DFT results

We ran r2SCAN+rVV10 on a homoepitaxial Ir adatom on Ir(110) (remark: this method missed its lab check on barriers; the program warned about an electronic state; the slab's magnetism may be an artefact) and found that its hopping diffusion barrier in the easiest direction is 1.062 eV, its hopping diffusion barrier in the second easiest direction is 1.599 eV and its barrier for exchange with a surface atom is 0.968 eV. We ran PBEsol on isolated Co_ad on pseudomorphic Co_2ML/Cu(111) (remark: not checked against measurements; the added element's arrangement is assumed) and found that its hopping diffusion barrier in the easiest direction is 0.163 eV. When a single Cu adatom on Co(0001) with a quarter monolayer of C is calculated with RPBE (remark: not checked against measurements; the added element's arrangement is assumed), the hopping diffusion barrier in the easiest direction is 0.171 eV. When Cu/MgO(100) (single adatom, bare surface) is calculated with PBEsol (remark: the same calculation in r2SCAN+rVV10 missed its lab check on barriers), the hopping diffusion barrier in the easiest direction is 0.528 eV. We ran r2SCAN+rVV10 on a single Mo adatom on the Ta(110) surface whose outermost layer is one-quarter Ru (remark: not checked against measurements; a lower route may have been missed; a lower site may have been missed; the added element's arrangement is assumed) and found that its hopping diffusion barrier in the easiest direction is 1.337 eV and its barrier for exchange with a surface atom is 1.182 eV. When a single W adatom on Mo(110) under 3% of biaxial tension is calculated with PBEsol (remark: not checked against measurements), the hopping diffusion barrier in the easiest direction is 0.748 eV. When Ru adatom on Pt(2 ML)/Ru(0001), pseudomorphic is calculated with RPBE (remark: not checked against measurements; the adatom is metastable, as it's lower once it enters or rearranges the surface; the added element's arrangement is assumed), the hopping diffusion barrier in the easiest direction is 0.164 eV. We ran PBEsol on Ru/Nb(110) (single adatom) (remark: the same calculation in r2SCAN+rVV10 missed its lab check on barriers) and found that its hopping diffusion barrier in the easiest direction is 0.514 eV. We ran r2SCAN+rVV10 on Rh/β-Si3N4(0001) (single adatom, clean surface) (remark: this method missed its lab check on barriers; the surface is metastable, as it has a lower form) and found that its hopping diffusion barrier in the easiest direction is 2.094 eV. We ran PBEsol on Al/Ag(111) (single adatom) (remark: the same calculation in r2SCAN+rVV10 missed its lab check on barriers) and found that its hopping diffusion barrier in the easiest direction is 0.072 eV. We ran r2SCAN+rVV10 on a single In adatom on bare InP(110) (remark: this method missed its lab check on barriers) and found that its hopping diffusion barrier in the easiest direction is 0.189 eV and its hopping diffusion barrier in the second easiest direction is 0.537 eV. When a single Cr atom adsorbed on clean TiN(111) with Ti as the outermost layer is calculated with RPBE (remark: the same calculation in r2SCAN+rVV10 missed its lab check on barriers; the program warned about an electronic state; the slab's magnetism may be an artefact), the hopping diffusion barrier in the easiest direction is 0.101 eV. When a single adsorbed Rh atom on Rh(111) surface-alloyed with Zr to 25% of the top layer is calculated with RPBE (remark: not checked against measurements; the added element's arrangement is assumed), the hopping diffusion barrier in the easiest direction is 0.279 eV. We ran rev-vdW-DF2 on an isolated Au adatom on H-covered Si(111) (H bound 1:1 to the top-layer Si atoms) (remark: the same calculation in r2SCAN+rVV10 missed its lab check on barriers; it has partly or wholly broken a bond of the surface; the program warned about an electronic state) and found that its hopping diffusion barrier in the easiest direction is 0.576 eV. We ran RPBE on C/Ti(0001) (single adatom) (remark: the same calculation in r2SCAN+rVV10 missed its lab check on barriers; the adatom is metastable, as it's lower once it enters or rearranges the surface; it may sink or react before it hops) and found that its hopping diffusion barrier in the easiest direction is 0.467 eV. We ran RPBE on a single Ru adatom on the W(110) surface whose outermost layer is one-quarter Zn (remark: not checked against measurements; the added element's arrangement is assumed) and found that its hopping diffusion barrier in the easiest direction is 1.507 eV. When one Bi adatom on pristine θ-TaN(0001) with Ta termination is calculated with rev-vdW-DF2 (remark: the same calculation in r2SCAN+rVV10 missed its lab check on barriers), the hopping diffusion barrier in the easiest direction is 0.453 eV. We ran rev-vdW-DF2 on a single W adatom on bare β-Mo2N(001) (remark: the same calculation in r2SCAN+rVV10 missed its lab check on barriers; the adatom is metastable, as it's lower once it enters or rearranges the surface) and found that its hopping diffusion barrier in the easiest direction is 1.111 eV. When a single Au adatom on bare GaN(10-10) is calculated with r2SCAN+rVV10 (remark: this method missed its lab check on barriers), the hopping diffusion barrier in the easiest direction is 0.488 eV and the hopping diffusion barrier in the second easiest direction is 0.774 eV. We ran rev-vdW-DF2 on Cu/AlN(10-10) (single adatom, bare surface) (remark: the same calculation in r2SCAN+rVV10 missed its lab check on barriers) and found that its hopping diffusion barrier in the easiest direction is 0.530 eV and its hopping diffusion barrier in the second easiest direction is 0.994 eV. We ran RPBE on a single Ru adatom on bare tetragonal W2N(001), of the β-Mo2N type (remark: the same calculation in r2SCAN+rVV10 missed its lab check on barriers; the adatom is metastable, as it's lower once it enters or rearranges the surface; it may sink or react before it hops; the surface is metastable, as it has a lower form) and found that its hopping diffusion barrier in the easiest direction is 1.069 eV.